Computed values

Task: estimate the derived from AMSET without the carriers' screening of phonons (r²SCAN's bands fitted to HSE06's, with spin-orbit coupling), and from the phonons' Boltzmann equation (r²SCAN+rVV10) result for cadmium diphosphide in I4₁22.
Answer: dimensionless figure of merit at 600 K, optimized over hole concentration, with the phonon thermal conductivity scaled from 300 K 0.411